Simulation summary

Crystal & Space group & System & Theory & Remark & Result & expt. \\
\hline
Bi1 La1 O3 & #161 & - & DFT-r2SCAN & - & highest mode slope -3.0 cm-1/GPa; highest mode Gruneisen parameter -0.22; least Gruneisen parameter of modes from 50 cm-1 -0.8; bulk modulus 39 GPa & - \\
Br10 Pd1 Y6 & #2 & for T = 600 K & r2SCAN+rVV10 & - & frequency below which heat is carried in 100 nm grains (50%) 24 cm-1; frequency below which heat is carried in 100 nm grains (90%) 117 cm-1 & - \\
VWMo6 & P4/mmm & - & PBEsol + spin-orbit coupling & - & electron phonon coupling lambda 0.31; three lowest branches share of lambda 12 %; superconducting temperature 0.00 K; superconducting temperature anisotropic 0.00 K; Sommerfeld coefficient with phonon enhancement 13 mJ/(K² mol of formula units); states of both spins at Fermi level 0.51 per eV per atom & - \\
La2Au3GaAl4 & P-4m2 & - & PBEsol + spin-orbit coupling & - & plasma energy 4.4 eV; root mean square Fermi speed 0.61 ×10⁶ m/s; states of both spins at Fermi level 0.40 per eV per atom; electron phonon coupling lambda 0.38; transport electron phonon coupling 0.39; phonon energy below which half of the transport coupling lies 11 meV & - \\
BiScSe3 & P21/m & holes & r2SCAN + spin-orbit coupling & The undoped crystal's own electrons and holes change the coefficient by 10 μV/K or more up to 10¹⁸ per cm³ at 600 K and up to 10¹⁹ at 900 K, and the second set's often at heavier doping and lower temperature too. Those values hang on the gap, and on giving electrons and holes the same relaxation time. r2SCAN usually makes a gap too narrow. HSE06 gives these bands a gap of 0.84 eV & Seebeck coefficient at 900 K (doping 1e+18 per cm³) 110 μV/K; Seebeck coefficient at 900 K (doping 1e+19 per cm³) 368 μV/K; Seebeck coefficient at 900 K (doping 1e+20 per cm³) 222 μV/K; Seebeck coefficient at 900 K (doping 1e+21 per cm³) 88 μV/K & - \\
B1 Ca3 N3 & #123 & - & DFT-r2SCAN & - & electron Frohlich coupling 1.43; electron polaron binding 85 meV; electron polaron mass 0.52 m_e; hole Frohlich coupling 2.18; hole polaron binding 132 meV; hole polaron mass 1.9 m_e & - \\
gallium dichloride (GaCl$_{2}$) & #52 & - & r2SCAN+rVV10 & - & rms displacement at 298 K (Ga, a) 0.186 Å; rms displacement at 298 K (Ga, b) 0.202 Å; rms displacement at 298 K (Ga, c) 0.200 Å; rms displacement at 298 K (Cl, a) 0.174 Å; rms displacement at 298 K (Cl, b) 0.198 Å; rms displacement at 298 K (Cl, c) 0.189 Å & - \\
lanthanum tantalum oxynitride (LaTaON$_{2}$) & #14 & - & DFT-r2SCAN & - & strongest infrared line 77 cm-1; strongest infrared line's intensity 2378 km/mol; total infrared intensity 14214 km/mol; highest polar longitudinal frequency 940 cm-1 & - \\
Mo1 S4 Se4 W3 & #156 & - & DFT-r2SCAN & - & refractive indices for light polarised (across c) 3.788; refractive indices for light polarised (along c) 2.442 & - \\
Cr1 Rh2 Sn1 & #139 & - & DFT-PBEsol & - & resistivity at 300 K (a) 76 μΩ cm; resistivity at 300 K (c) 35 μΩ cm & - \\
Li2 Nb4 O11 & #15 & free carriers (electrons) & r2SCAN + spin-orbit coupling & - & Seebeck coefficient at 600 K (doping 1e+18 per cm³) -708 μV/K; Seebeck coefficient at 600 K (doping 1e+19 per cm³) -510 μV/K; Seebeck coefficient at 600 K (doping 1e+20 per cm³) -312 μV/K; Seebeck coefficient at 600 K (doping 1e+21 per cm³) -119 μV/K & - \\
copper(II) hexafluoroantimonate (CuSb$_{2}$F$_{12}$) & #2 & - & r2SCAN+rVV10 & - & nearest neighbours (Sb–F) 1.85 Å; nearest neighbours (Cu–F) 1.91 Å & - \\
Cd1 Mg2 Se5 Zn2 & #44 & - & r2SCAN+rVV10 & - & percent change of axes for 1 percent of volume (a) 0.36; percent change of axes for 1 percent of volume (b) 0.35; percent change of axes for 1 percent of volume (c) 0.29 & - \\
CaZn(CO3)2 & R-3 & - & DFT-HSE06 & - & electronic permittivity 2.80; refractive index 1.67; birefringence 0.189; reflectance below the gap 0.063; electronic polarisability 9.57 Å³ per formula unit & refractive index = 1.75 (minrecordite, at 589 nm, in the basal plane) \\
Sc5Hf3N8 & R-3m & - & DFT-r2SCAN & - & rms displacement at 298 K (Sc, c) 0.054 Å; rms displacement at 298 K (Sc, perpendicular to c) 0.055 Å; rms displacement at 298 K (Hf, c) 0.050 Å; rms displacement at 298 K (Hf, perpendicular to c) 0.049 Å; rms displacement at 298 K (N, c) 0.059 Å; rms displacement at 298 K (N, perpendicular to c) 0.059 Å & - \\
Cl1 O3 Sr1 V1 & #62 & - & DFT-r2SCAN & - & electron Frohlich coupling 5.64; hole Frohlich coupling 6.09; mean longitudinal polar phonon 51 meV & - \\